Calculated properties

Q: What does r2SCAN meta-GGA give for Ga4NP2As in Cm (+2.4% biaxial (001) strain at constant perpendicular cell length)?
A: The lowest optical phonon at the zone centre (negative if imaginary) is 73.90 cm⁻¹.

Task: estimate the GGA-PBEsol result for Al4SiC4 in P63mc (+0.75% uniaxial deformation along [11-20]).
Answer: lowest optical phonon at the zone centre (negative if imaginary) 80.45 cm⁻¹, mean electronic relative permittivity 7.961 and long-wavelength refractive index (mean over directions) 2.821

Q: What does GGA-PBEsol give for ordered Mg2PtIn0.5Al0.5 in P-6m2?
A: The lowest optical phonon at the zone centre (negative if imaginary) is 56.50 cm⁻¹.

Q: What does GGA-PBEsol give for KNa2Ag3SbP in R3m?
A: The lowest optical phonon at the zone centre (negative if imaginary) is 56.09 cm⁻¹.

Task: estimate the GGA-PBEsol result for NaLiZnTe2 in P3m1.
Answer: lowest optical phonon at the zone centre (negative if imaginary) 51.49 cm⁻¹

Task: estimate the r2SCAN meta-GGA result for cadmium metatantalate in C2/m.
Answer: lowest optical phonon at the zone centre (negative if imaginary) 83.77 cm⁻¹, mean lattice thermal conductivity at 300 K 4.824 W/(m K) and mean lattice thermal conductivity at 300 K with a single isotope of each element 4.840 W/(m K)

Q: What does GGA-PBEsol give for Pt4TiGa3Ge4 in P-43m?
A: The lowest optical phonon at the zone centre (negative if imaginary) is 79.04 cm⁻¹.

Q: What does r2SCAN meta-GGA give for Y2ZrN3 in I4/mmm?
A: The lowest optical phonon at the zone centre (negative if imaginary) is 166.8 cm⁻¹.